DFT results

an N vacancy in a stack of monoclinic HfO2(010) between TiN(001) electrodes, 4.2 Å inside the electrode from interface 1, at a site bonded to 6 Ti, 9.4×10¹³ per cm² by DFT (PBEsol) (remark: one site in one model; not checked against measurements) → defect formation energy at the electrode Fermi level, referenced to N2 molecules 2.59 eV
gaseous ZrI⁻, triplet, anion of: zirconium monoiodide by ωB97X-D3(BJ) → Zr Hirshfeld charge -0.57 e, I Hirshfeld charge -0.43 e, Zr Hirshfeld spin population 1.93, I Hirshfeld spin population 0.07
H2O on H-covered Co(0001) (θ_H = 1 ML, fcc hollows), 1.19 intact molecules per nm² by r2SCAN+rVV10 → energy cost of deforming the surface to its adsorbed geometry 0.01 eV, adsorbate preparation energy 0.00 eV, E_int between the deformed adsorbate and surface -0.17 eV, ΔE_c,nl on adsorption (nonlocal dispersion term) -0.09 eV, zero-point energy change upon adsorption (ΔZPE) 0.02 eV, highest harmonic wavenumber of the adsorbate 3881 cm-1
gas-phase dissociation SiF2(NHMe) → SiF2 + NHMe by ωB97M-V//ωB97X-D3(BJ) (remark: not checked against measurements) → dissociation energy at 0 K 2.09 eV
reaction Mo(N(CH3)2)(NH3)* → Mo(N(CH3)2)* + NH3* on Mo/N-terminated β-Mo2N(001) by r2SCAN+rVV10//rev-vdW-DF2 (remark: this method puts whole depositions too far uphill; the program warned about an electronic state) → Δ_rE for separately adsorbed species 0.10 eV
reaction MoH2(cyclo[CCHCHCHCH])(Cp)* → MoH2(Cp)* + cyclo[CCHCHCHCH]* on Si-terminated tetragonal MoSi2(112) by rev-vdW-DF2 (remark: this method missed its lab check; the barrier may be far too high, as the path may not begin at the reactant's lowest pose; an earlier saddle may be higher; no saddle, and the path may rise further) → peak energy of the proposed reaction pathway with respect to the adsorbed reactant 1.09 eV
one Mn atom on free-standing monolayer 1T-PtSe2 with one Se vacancy in the upper face, where it lands from below by r2SCAN+rVV10 → Mn Bader charge 1.10 e, Hirshfeld magnetic moment of Mn 4.25 μ_B, net spin magnetization 5 μ_B, closest Mn–Se distance 2.38 angstrom, closest Mn–Pt distance 2.53 angstrom
wurtzite BeO [#186], Be vacancy, charge -2, atom: Be with 4 O at 1.55 to 1.69 Å, 2.6 Å from the defect by HSE06 ΔSCF on r2SCAN geometries (remark: such values missed their lab check, which had only other elements) → Be 1s XPS chemical shift relative to the defect-free host -1.60 eV
Si, defect pair of interstitial O and interstitial N, charge 0, spin 1/2, about Cs symmetry, nucleus: Si with 4 Si at 2.37 to 2.43 Å, 3.3 Å from the atom with the most spin by PBEsol on HSE06 geometries (remark: this charge is never the stable one; the isotropic part lacks core polarization) → isotropic ²⁹Si hyperfine parameter A_iso -51.8 MHz, axial component b of the ²⁹Si hyperfine tensor (A∥ = a + 2b) 1.43 MHz
SiO2 (amorphous, surface OH: 4.1 nm⁻²), band of the Si-O stretch of OH bonded to Si (mixed with the motion of the slab's own bonds; the lower in wavenumber of 2 such; one mode per cell) at the reacting site before the step O-H* + SiHCl3 → O-SiHCl2* + HCl, 1.5 nm² supercell by r2SCAN+rVV10 (remark: one small patch, and a learned potential made the glass) → average bond length for the stretching mode 1.633 angstrom, bond-projected interatomic force constant in Cartesian coordinates 25.9 eV/Å²
AlHF2 on Al-terminated Al3Ta(110) by rev-vdW-DF2 (remark: this method missed its lab check) → E_ads (negative if bound) -2.09 eV, formation energy relative to Al(s), HF(g) and H2(g) -4.30 eV
amorphous InGaZnO4, Ga atom (bonded to 4 O; 3.24 Å from the defect) at an O vacancy (charge 0; the missing O was bonded to 3 In and 1 Zn; nearest metals Zn at 1.6 Å, In at 2.0 Å, In at 2.3 Å, In at 2.5 Å and Zn at 3.0 Å) by HSE06 on r2SCAN geometries (remark: such values missed their lab check; a learned potential made the glass) → quadrupole interaction constant C_Q of the ⁷¹Ga nucleus -18.9 MHz
P42/nmc tetragonal Hf0.5Zr0.5O2, Gd on 12.5% of cation sites, compensating O vacancies on 3.12% of O sites, epitaxially strained to the (001) plane of the polar phase at +2% biaxial strain, in its own lowest-energy orientation, single Hf14Zr14Gd4O62 SQS by DFT (LDA) (remark: not checked against measurements; the tetragonal cell is distorted, and is tetragonal only on average) → orientationally averaged ε_∞ 5.18
bare Mo(110), surface Mo atom (bonded to 10 Mo, and to Ga of the adsorbate; level with the adsorbate-free surface's top heavy atom; one of 3 alike) beside reacted GaMe3 (split into CH3Ga (on Mo) and 2 × CH3 (on Mo)), coverage 0.89 per nm² by r2SCAN ΔSCF on r2SCAN+rVV10 geometries (remark: its lab check passed, but had no case like this; other products may be lower) → BE(Mo 3d5/2) relative to the Fermi edge with single-line experimental calibration 227.59 eV, Mo 3d5/2 core-level shift with respect to the substrate line -0.31 eV, initial-state contribution to the Mo 3d5/2 core-level shift relative to the substrate peak -0.25 eV, relaxation contribution to the Mo 3d5/2 chemical shift with respect to the substrate peak -0.06 eV
gas-phase electron-impact dissociative ionization BCl2(NH3) + e⁻ → Cl⁺ + BCl(NH3) + 2e⁻ by B2GP-PLYP-D3(BJ)//ωB97X-D3(BJ) (remark: not checked against measurements) → thermochemical onset at 0 K 17.24 eV
beta-Ga2O3 [#12], defect pair of an O interstitial and interstitial H, charge +1, at a 3-fold site of O, C1 symmetry, local vibrational mode: the highest of 4, mainly a stretch of O-H by RPBE at r2SCAN's lattice (remark: rough, as the stretch pulls hard on its neighbours) → harmonic vibrational frequency (80-site supercell, single k-point) 2630 cm-1
aqueous conversion of [Ga(C2H2O2S)(H2O)4]⁺ (octahedral, singlet, ligand bound by 1 carboxyl O and 1 thiol S) to [Ga(C2H3O2S)(OH)(H2O)2]⁺ (trigonal bipyramidal, singlet, ligand bound by 1 carboxyl O and 1 thiol S, protonated at carboxyl O), balanced by liquid water; ligand, in any protonation state: thioglycolate by ωB97M-V/SMD//B3LYP-D4 with no outer waters (remark: not checked against measurements) → standard Gibbs energy change at 25 °C 7.8 kJ/mol
amorphous In-Ga-Zn-O (In:Ga:Zn = 10:1:1), O atom (bonded to 3 In; 3.18 Å from the defect) at interstitial H (charge -1; as a hydroxyl; nearest metals Zn at 2.5 Å, In at 2.6 Å, In at 2.6 Å, In at 3.0 Å and In at 3.3 Å) by LAK on r2SCAN geometries (remark: such values missed their lab check; a learned potential made the glass; it may ionize in a larger cell; metals trap two of the electrons, and in HSE06 such forms are almost never as stable as charge +1) → nuclear quadrupole coupling constant C_Q of ¹⁷O 4.79 MHz
Nb on Hf's site in a stack of monoclinic HfO2(001) between Ti3AlC(001) electrodes, 2.2 Å from the electrode's outer plane at interface 1, at a site bonded to 6 O, 7.5×10¹³ per cm² by DFT (r2SCAN) (remark: one site in one model) → Bader electron transfer from the defect to the electrode -0.56, closest-neighbor bond length of the Nb atom, to O 1.91 angstrom, net atomic charge of Nb from Bader analysis 1.23 e
amorphous In-Ga-Zn oxide (In:Ga:Zn = 1:1:2), In atom (bonded to 6 O; to 5 O without the defect; 2.60 Å from the defect) at an O vacancy holding one H (charge +1; as H on metal; the missing O was bonded to 2 In and 2 Zn; nearest metals In at 1.9 Å, Zn at 2.5 Å, In at 2.6 Å, Zn at 3.0 Å and Zn at 3.4 Å) by DFT (r2SCAN) (remark: not checked against measurements; a learned potential made the glass; without the cell's charged background, about 0.2 eV higher per unit of positive charge; with the core hole its sign may differ) → initial-state ΔBE(In 1s) vs. the In mean in the defect-free film 0.46 eV, initial-state In 1s core-level shift (CLS) from the same atom's binding energy in the pristine structure 0.32 eV
amorphous In-Ga-Zn-O (In:Ga:Zn = 3:2:1), O atom (bonded to 2 In, 1 Ga and 1 Zn; 3.85 Å from the defect) at an O vacancy holding two H (charge 0; as two H on metals; the missing O was bonded to 2 In, 1 Ga and 1 Zn; nearest metals Zn at 1.9 Å, Ga at 2.1 Å, In at 2.5 Å, In at 3.1 Å and In at 3.6 Å) by DFT (r2SCAN) (remark: not checked against measurements; a learned potential made the glass; with the core hole its sign may differ) → initial-state ΔBE(O 1s) vs. the O mean in the defect-free film 0.10 eV, initial-state O 1s core-level shift (CLS) from the same atom's binding energy in the pristine structure 0.04 eV
the gas-phase dissociative electron attachment e⁻ + BMe2(OtBu) → BMe(OtBu)⁻ + CH3 by B2GP-PLYP-D3(BJ)//ωB97X-D3(BJ) (remark: not checked against measurements) → thermochemical onset at 0 K 4.14 eV
polar orthorhombic (Pca21) HfO2 with Al on 6.25% of the cation sites and Ta on 6.25% of the cation sites, fully relaxed, one Hf28Al2Ta2O64 special quasirandom structure (SQS), single-domain, x_1 along the long axis and x_3 along P, with P referenced to fluorite by DFT (LDA) (remark: not checked against measurements) → elastic stiffness constant C11 389 GPa, elastic stiffness constant C22 408 GPa, elastic stiffness constant C33 403 GPa, elastic stiffness constant C23 138 GPa, elastic stiffness constant C13 118 GPa, elastic stiffness constant C12 152 GPa
gaseous [AlH3]2, name: aluminium trihydride dimer by ωB97M-V//ωB97X-D3(BJ) → Al(3p) character of the attached electron's orbital in the anion's rearranged structure 70 %, Al(3s) character of the attached electron's orbital in the anion's rearranged structure 15 %, H(1s) character of the attached electron's orbital in the anion's rearranged structure 10 %, residual weight of the rearranged anion's excess-electron orbital after projection onto the occupied free-atom shells 5 %, root-mean-square radius of the orbital occupied by the excess electron in the rearranged anion 2.1 angstrom